Computed values

* normal near-interface C-C bond in model 4 of the polar-face SiO<sub>2</sub>/4H-SiC stack, 1.1 Å into the 4H-SiC from interface 1, the Si face, (0001), of 4H-SiC against SiO2, at a site bonded to 1 C + 3 Si: HSE06 (remark: one site in one model; this method missed its lab check) isotropic C-13 hyperfine coupling of the atom with the most spin at charge state -1 126.0 MHz